Computed values

We ran LAK on r²SCAN geometries on an O atom (bonded to 1 In, 1 Ga and 1 Zn; 2.76 Å from the defect) at an O vacancy holding one H (charge -1; as H on metal; the missing O was bonded to 3 In and 1 Ga; nearest metals Ga at 1.9 Å, In at 2.6 Å, In at 2.7 Å, In at 3.1 Å and Ga at 3.2 Å) in low-density non-crystalline InGaZnO₄ (mass density 5.53 g/cm³) (remark: such values missed their lab check; a learned potential made the glass; metals trap two of the electrons, and in HSE06 such forms are almost never as stable as charge +1; includes a lasting rearrangement of the glass) and found that its quadrupole coupling C_Q of ¹⁷O is 4.06 MHz.